Calculated properties

When TaNi2 in Fd-3m is calculated with vdW-DF-cx, the density of states within about 0.2 eV of the Fermi level is 1.408 states/eV per atom.
When orthorhombic InGaAlN₃ in I2₁2₁2₁, #24 is calculated with r2SCAN meta-GGA (remark: doubtful: a label or description may not fit the structure that was computed), the energy of formation is -0.78 eV/atom.
We ran r2SCAN meta-GGA on orthorhombic Mn₃Zn₁₁ in Immm, #71 (-1% (001) biaxial strain) and found that its net moment is 0.75 μB/atom.
When Mg4HgSe5 in R-3m (on the lattice of Mg4HgS5) is calculated with BLYP, the calculated band gap is 0.63 eV.